Ta_Np (next to 4 O and 2 S) in Np4SO3 (Pm-3m) (with 25% tantalum) was studied in HSE, where its total spin magnetic moment of the cell equals 11.69 μ_B and its highest spin moment of any atom equals 3.310 μ_B.
F_i^{0} in Mn2RaO3 (C2/m) (36-site supercell) was studied in r²SCAN, where its total spin magnetic moment of the cell equals 1 μ_B and its highest spin moment of any atom equals 4.186 μ_B.
Within rMGGAC, Rh_i^{0} in RhCs3F6 (R-3) (30-site supercell) is found to have a total spin magnetic moment of the cell of 1 μ_B and a highest spin moment of any atom of 0.984 μ_B.
V_O^{0} (3-fold site) in Al2FeBiO6 (R3) (40-site supercell) was studied in optB88-vdW (remark: not the ground state; doubtful: a label or description may not fit the structure that was computed), where its total spin magnetic moment of the cell equals 18 μ_B and its highest spin moment of any atom equals 3.909 μ_B.
Within BLYP, Fe_Cu (site 2 of 2) in beta-V2Cu3O8 (substitution level 1/6) (remark: not the ground state; doubtful: the moment doesn't fit the electron count, so bands are partly filled on this k-mesh) is found to have a total spin magnetic moment of the cell of 5.111 μ_B and a highest spin moment of any atom of 3.821 μ_B.
Within GGA-PBEsol, Pb_K in LaKSiS4 (P2_1) (substitution level 1/4) is found to have a total spin magnetic moment of the cell of 1 μ_B and a highest spin moment of any atom of 0.206 μ_B.
Sn_Bi in K4Na2AsBi (P-6m2) (substitution level 1/4) was studied in r²SCAN (remark: doubtful: the moment doesn't fit the electron count, so bands are partly filled on this k-mesh), where its total spin magnetic moment of the cell equals 1.171 μ_B and its highest spin moment of any atom equals 0.320 μ_B.
Within r²SCAN, H_i^{0} in RuLa2LiO6 (P2_1/c) (40-site supercell) (remark: not the ground state) is found to have a total spin magnetic moment of the cell of 11 μ_B and a highest spin moment of any atom of 1.717 μ_B.
Mo_As (6-fold site) in monoclinic As2Te3 (with 12.5% molybdenum) was studied in r2SCAN+rVV10, where its total spin magnetic moment of the cell equals 3.001 μ_B and its highest spin moment of any atom equals 2.271 μ_B.
V_Rb^{0} in GaRbCs2F6 (Fm-3m) (40-site supercell) was studied in BEEF-vdW, where its total spin magnetic moment of the cell equals 1 μ_B and its highest spin moment of any atom equals 0.061 μ_B.
Mn_Ru in TiSi2-type Al2Ru (with 25% manganese) was studied in TASK, where its total spin magnetic moment of the cell equals 1.039 μ_B and its highest spin moment of any atom equals 2.494 μ_B.
Al_Fe^{0} in AlFeBi2O6 (R-3) (40-site supercell) was studied in GGA-PBEsol (remark: not the ground state), where its total spin magnetic moment of the cell equals 15 μ_B and its highest spin moment of any atom equals 3.884 μ_B.